DFT results

the Pt-Cu-Ga compound Pt3Cu2Ga (Cmmm, No. 65) was studied in DFT (r2SCAN), where its occupation n_4p per Ga atom equals 2.3 and its occupied Ga 4p band centre relative to EF equals -4.92 eV.

Within DFT (r2SCAN), Cr4SnSe8 (R-3m) is found to have an occupation n_3d per Cr atom of 4.8, an occupied Cr 3d band centre relative to EF of -2.08 eV, an occupation n_5s per Sn atom of 1.6, an occupied Sn 5s band centre relative to EF of -6.58 eV, an occupation n_5p per Sn atom of 1.7 and an occupation n_4p per Se atom of 4.5.

Within r²SCAN+U, the sodium nickel indium oxide Na3NiIn2O6 (C2/m, No. 12) is found to have an occupation n_2p per O atom of 5.0 and a centre of gravity of the occupied O 2p states with respect to the top of the valence band of -2.27 eV.

Within DFT (r2SCAN), the lithium lanthanum silicide Li2La2Si3 (Cmcm, No. 63) is found to have an occupation n_5d per La atom of 2.2, an occupied La 5d band centre relative to EF of -2.16 eV, an occupation n_4f per La atom of 0.1, an occupied La 4f band centre relative to EF of -1.53 eV, an occupation n_3p per Si atom of 3.1 and an occupied Si 3p band centre relative to EF of -2.20 eV.

Within DFT (r2SCAN), the Hf-Zn-Ga compound Hf2Zn3Ga3 (Pmmm, No. 47) is found to have an occupation n_4p per Ga atom of 2.5 and an occupied Ga 4p band centre relative to EF of -3.72 eV.

Within r²SCAN+rVV10, C3H7NO2S (P21/c) is found to have an occupation n_2p per C atom of 2.4, a centre of gravity of the occupied C 2p states with respect to the top of the valence band of -5.24 eV, an occupation n_1s per H atom of 0.6, a centre of gravity of the occupied H 1s states with respect to the top of the valence band of -5.99 eV, an occupation n_2p per O atom of 4.7 and a centre of gravity of the occupied O 2p states with respect to the top of the valence band of -2.69 eV.

Sc3Zr3In2 (Pmmm) was studied in DFT (r2SCAN), where its occupation n_5p per In atom equals 2.7 and its occupied In 5p band centre relative to EF equals -2.18 eV.

Within DFT (r2SCAN), the Y-Fe-Sn compound Y3FeSn3 (C2/m, No. 12) is found to have an occupation n_4d per Y atom of 2.1, an occupied Y 4d band centre relative to EF of -1.86 eV, an occupation n_3d per Fe atom of 6.7, an occupied Fe 3d band centre relative to EF of -2.56 eV, an occupation n_5s per Sn atom of 1.4 and an occupied Sn 5s band centre relative to EF of -7.73 eV.

the Ba-Ag-In compound BaAg8In4 (I4/mmm, No. 139) was studied in DFT (r2SCAN), where its occupation n_5p per Ba atom equals 6.0, its occupied Ba 5p band centre relative to EF equals -13.63 eV, its occupation n_4d per Ag atom equals 9.8, its occupied Ag 4d band centre relative to EF equals -4.93 eV, its occupation n_5s per In atom equals 1.2 and its occupied In 5s band centre relative to EF equals -6.08 eV.

Within r²SCAN+rVV10, K2Na2HgP2 (R-3m) is found to have an occupation n_3p per K atom of 6.0, a centre of gravity of the occupied K 3p states with respect to the top of the valence band of -14.23 eV, an occupation n_5d per Hg atom of 9.9, a centre of gravity of the occupied Hg 5d states with respect to the top of the valence band of -7.09 eV, an occupation n_3p per P atom of 4.6 and a centre of gravity of the occupied P 3p states with respect to the top of the valence band of -1.08 eV.

RhZnSn4 (I4/mcm) was studied in DFT (r2SCAN), where its occupation n_4d per Rh atom equals 8.5, its occupied Rh 4d band centre relative to EF equals -2.99 eV, its occupation n_3d per Zn atom equals 10, its occupied Zn 3d band centre relative to EF equals -8.00 eV, its occupation n_5s per Sn atom equals 1.6 and its occupied Sn 5s band centre relative to EF equals -7.33 eV.

CaMg4Zn (Pmma) was studied in DFT (r2SCAN), where its occupation n_3d per Zn atom equals 10 and its occupied Zn 3d band centre relative to EF equals -7.52 eV.

LaYMg2Ag4 (R-3m) was studied in DFT (r2SCAN), where its occupation n_5d per La atom equals 2.6, its occupied La 5d band centre relative to EF equals -1.71 eV, its occupation n_4f per La atom equals 0.1, its occupied La 4f band centre relative to EF equals -2.03 eV, its occupation n_4d per Y atom equals 2.5 and its occupied Y 4d band centre relative to EF equals -1.95 eV.

Within DFT (r2SCAN), the La-Ir-Pd compound La6IrPd3 (P21/c, No. 14) is found to have an occupation n_5d per La atom of 2.0, an occupied La 5d band centre relative to EF of -2.01 eV, an occupation n_4f per La atom of 0.2, an occupied La 4f band centre relative to EF of -2.30 eV, an occupation n_5d per Ir atom of 7.9 and an occupied Ir 5d band centre relative to EF of -3.09 eV.

Within r²SCAN+rVV10, the calcium gallium antimonide CaGa2Sb2 (P63/mmc, No. 194) is found to have an occupation n_4s per Ga atom of 1.1, an occupied Ga 4s band centre relative to EF of -7.31 eV, an occupation n_4p per Ga atom of 2.0, an occupation n_5s per Sb atom of 1.5, an occupied Sb 5s band centre relative to EF of -10.03 eV and an occupation n_5p per Sb atom of 3.9.

the La-Co-Ag compound La3CoAg2 (Cmmm, No. 65) was studied in DFT (r2SCAN), where its occupation n_4d per Ag atom equals 9.8 and its occupied Ag 4d band centre relative to EF equals -5.01 eV.

Ba3As4P (Pnma) was studied in r²SCAN+rVV10, where its occupation n_3p per P atom equals 3.3 and its occupied P 3p band centre relative to EF equals -5.08 eV.

Al1 Ga1 Mg1 Se1 Te3 (P1, No. 1) was studied in r²SCAN+rVV10, where its occupation n_5p per Te atom equals 4.5, its centre of gravity of the occupied Te 5p states with respect to the top of the valence band equals -1.85 eV, its occupation n_4p per Se atom equals 4.7 and its centre of gravity of the occupied Se 4p states with respect to the top of the valence band equals -2.48 eV.

Within r²SCAN+U, the thallium cerium tungsten oxide TlCeW2O8 (C2/c, No. 15) is found to have an occupation n_6s per Tl atom of 1.9, a centre of gravity of the occupied Tl 6s states with respect to the top of the valence band of -4.80 eV, an occupation n_6p per Tl atom of 0.4, a centre of gravity of the occupied Tl 6p states with respect to the top of the valence band of -5.35 eV, an occupation n_5d per Ce atom of 1.1 and a centre of gravity of the occupied Ce 5d states with respect to the top of the valence band of -5.51 eV.

Within DFT (r2SCAN), the scandium rhodium tin boride Sc2Rh5SnB2 (P4/mbm, No. 127) is found to have an occupation n_3d per Sc atom of 1.7, an occupied Sc 3d band centre relative to EF of -2.94 eV, an occupation n_4d per Rh atom of 8.3, an occupied Rh 4d band centre relative to EF of -3.31 eV, an occupation n_5s per Sn atom of 1.3 and an occupied Sn 5s band centre relative to EF of -8.88 eV.

the Ta-Rh-Ir-Sn compound Ta2RhIrSn2 (Pm, No. 6) was studied in DFT (r2SCAN), where its occupation n_5d per Ta atom equals 3.8, its centre of gravity of the occupied Ta 5d states with respect to the top of the valence band equals -2.02 eV, its occupation n_4d per Rh atom equals 8.3, its centre of gravity of the occupied Rh 4d states with respect to the top of the valence band equals -2.91 eV, its occupation n_5d per Ir atom equals 8.0 and its centre of gravity of the occupied Ir 5d states with respect to the top of the valence band equals -3.10 eV.

Within DFT (r2SCAN), the Sr-Au-Sn compound SrAu2Sn2 (C2/m, No. 12) is found to have an occupation n_5d per Au atom of 9.7, an occupied Au 5d band centre relative to EF of -4.93 eV, an occupation n_5s per Sn atom of 1.6, an occupied Sn 5s band centre relative to EF of -7.52 eV, an occupation n_5p per Sn atom of 3.2 and an occupied Sn 5p band centre relative to EF of -3.03 eV.

Ag2 Ba2 F2 S1 Te1 (P4mm, No. 99) was studied in DFT (r2SCAN), where its occupation n_4d per Ag atom equals 9.9, its centre of gravity of the occupied Ag 4d states with respect to the top of the valence band equals -3.78 eV, its occupation n_5p per Ba atom equals 6.0, its centre of gravity of the occupied Ba 5p states with respect to the top of the valence band equals -12.77 eV, its occupation n_5s per Te atom equals 1.8 and its centre of gravity of the occupied Te 5s states with respect to the top of the valence band equals -10.69 eV.

Within DFT (r2SCAN), the Sc-Mg-Co compound Sc3MgCo2 (P4/mmm, No. 123) is found to have an occupation n_3d per Sc atom of 2.0, an occupied Sc 3d band centre relative to EF of -1.59 eV, an occupation n_3d per Co atom of 7.9 and an occupied Co 3d band centre relative to EF of -1.91 eV.

C3 Ge3 Sc2 Zr4 (C2/c, No. 15) was studied in DFT (r2SCAN), where its occupation n_3d per Sc atom equals 1.8, its occupation n_4d per Zr atom equals 2.9, its occupation n_4s per Ge atom equals 1.5, its occupied Ge 4s band centre relative to EF equals -8.43 eV, its occupation n_4p per Ge atom equals 2.9 and its occupied Ge 4p band centre relative to EF equals -2.53 eV.

the Zr-Cu-Ga compound Zr4CuGa3 (Pmm2, No. 25) was studied in DFT (r2SCAN), where its occupation n_4p per Ga atom equals 2.5 and its occupied Ga 4p band centre relative to EF equals -2.25 eV.

the magnesium manganese fluoride MgMnF4 (P21/c, No. 14) was studied in r²SCAN+U, where its occupation n_3d per Mn atom equals 5.1, its centre of gravity of the occupied Mn 3d states with respect to the top of the valence band equals -1.62 eV, its occupation n_2p per F atom equals 5.8 and its centre of gravity of the occupied F 2p states with respect to the top of the valence band equals -4.29 eV.

Within DFT (r2SCAN), BaMnCoAs2 (I-4m2) is found to have an occupation n_5p per Ba atom of 6.0, an occupied Ba 5p band centre relative to EF of -13.99 eV, an occupation n_3d per Mn atom of 5.6, an occupied Mn 3d band centre relative to EF of -2.96 eV, an occupation n_3d per Co atom of 7.7 and an occupied Co 3d band centre relative to EF of -2.47 eV.

the Cr-Zn-Ga compound Cr2Zn9Ga3 (P-3m1, No. 164) was studied in DFT (r2SCAN), where its occupation n_3d per Cr atom equals 5.6, its occupied Cr 3d band centre relative to EF equals -1.94 eV, its occupation n_3d per Zn atom equals 10, its occupied Zn 3d band centre relative to EF equals -7.71 eV, its occupation n_4s per Ga atom equals 1.2 and its occupied Ga 4s band centre relative to EF equals -6.78 eV.

La2Pt3Zn2 (Cmcm) was studied in DFT (r2SCAN), where its occupation n_5d per La atom equals 2.2, its occupied La 5d band centre relative to EF equals -3.13 eV, its occupation n_4f per La atom equals 0.2, its occupied La 4f band centre relative to EF equals -2.38 eV, its occupation n_5d per Pt atom equals 9.1 and its occupied Pt 5d band centre relative to EF equals -3.35 eV.

Mo3Cr3Si2 (R32) was studied in DFT (r2SCAN), where its occupation n_4d per Mo atom equals 5.4, its occupied Mo 4d band centre relative to EF equals -3.14 eV, its occupation n_3d per Cr atom equals 5.2, its occupied Cr 3d band centre relative to EF equals -2.38 eV, its occupation n_3p per Si atom equals 2.9 and its occupied Si 3p band centre relative to EF equals -4.41 eV.

Within DFT (r2SCAN), the hafnium rhodium arsenide Hf2RhAs (P21/m, No. 11) is found to have an occupation n_5d per Hf atom of 2.9, an occupied Hf 5d band centre relative to EF of -2.57 eV, an occupation n_4d per Rh atom of 8.2, an occupied Rh 4d band centre relative to EF of -3.19 eV, an occupation n_4s per As atom of 1.5 and an occupied As 4s band centre relative to EF of -12.18 eV.